Q: What does DFT (PBEsol) give for the (010) surface of GaAlN2 in Pmc21 (5.4 Å film)?
A: The conduction band minimum below the vacuum level is 3.54 eV.